Simulation summary

According to PBEsol, Sr₄As₂O (I4/mmm, #139) has a density of 4.59 g/cm3.
According to r2SCAN, Sc2AsSe (R-3m) has a density of 4.94 g/cm3, a decomposition energy ΔE_d (compound minus competing phases) of 6 meV per atom, an E_coh of 5.12 eV atom⁻¹ and an electronic DOS g(E_F) of 0.42 per eV per atom.
At the r2SCAN level, LiNi₂Al₅ (I4/mmm, #139) shows a density of 3.87 g/cm3, an E_coh of 3.95 eV atom⁻¹ and an electronic DOS g(E_F) of 0.409 per eV per atom.
According to r2SCAN, filled skutterudite SrRu₄Sb₁₂ has a density of 7.92 g/cm3, a decomposition energy ΔE_d (compound minus competing phases) of -17 meV per atom, an E_coh of 3.75 eV atom⁻¹ and an electronic DOS g(E_F) of 0.43 per eV per atom.
According to r2SCAN+rVV10, Na₂CeSe₃ (Cmmm, #65) has a density of 4.15 g/cm3, a decomposition energy ΔE_d (compound minus competing phases) of 68 meV per atom and an E_coh of 4.05 eV atom⁻¹.
At the r2SCAN level, LiReCo₃P₁₂ (R-3, #148) shows a density of 5.11 g/cm3, a decomposition energy ΔE_d (compound minus competing phases) of 78 meV per atom, an E_coh of 4.20 eV atom⁻¹ and an electronic DOS g(E_F) of 0.29 per eV per atom.
At the r2SCAN+rVV10 level, calcite-type AlBO₃ (R-3c, #167) shows a density of 3.63 g/cm3, a decomposition energy ΔE_d (compound minus competing phases) of -21 meV per atom and an E_coh of 6.71 eV atom⁻¹.
According to r2SCAN, Cs₂AgGeCl₅ (Cm, #8) has a density of 3.61 g/cm3, a decomposition energy ΔE_d (compound minus competing phases) of 21 meV per atom and an E_coh of 3.11 eV atom⁻¹.
At the r2SCAN+rVV10 level, Re₂Se₃S (P-1, #2) shows a density of 8.70 g/cm3, a decomposition energy ΔE_d (compound minus competing phases) of 25 meV per atom and an E_coh of 5.03 eV atom⁻¹.
At the vdW-DF-cx level, CdI2-type GeI₂ (P-3m1, #164) shows a density of 5.19 g/cm3 and a decomposition energy ΔE_d (compound minus competing phases) of -130 meV per atom.
According to r2SCAN+rVV10, ZrSe3 (Cmcm) has a density of 5.57 g/cm3 and an E_coh of 4.76 eV atom⁻¹.
At the r2SCAN level, Ce₂RuN₃ (Immm, #71) shows a density of 8.43 g/cm3, a decomposition energy ΔE_d (compound minus competing phases) of -81 meV per atom, an E_coh of 6.08 eV atom⁻¹ and an electronic DOS g(E_F) of 0.58 per eV per atom.
According to PBEsol, SrLaNi3As3O (P4/nmm) has a density of 6.97 g/cm3 and an electronic DOS g(E_F) of 0.47 per eV per atom.
According to r2SCAN, ThWB₄ (Cmmm, #65) has a density of 11.18 g/cm3, a decomposition energy ΔE_d (compound minus competing phases) of -13 meV per atom, an E_coh of 7.00 eV atom⁻¹ and an electronic DOS g(E_F) of 0.33 per eV per atom. When it is measured, the density is 11.25 g/cm³ (X-ray density, X-ray diffraction).
At the r2SCAN+rVV10 level, Y₃InBr₃ (Pm-3m, #221) shows a density of 5.03 g/cm3, a decomposition energy ΔE_d (compound minus competing phases) of 89 meV per atom, an E_coh of 4.25 eV atom⁻¹ and an electronic DOS g(E_F) of 0.21 per eV per atom.
According to r2SCAN, LiB3 (P42/mmc) has a density of 1.73 g/cm3, a decomposition energy ΔE_d (compound minus competing phases) of 12 meV per atom and an E_coh of 5.30 eV atom⁻¹.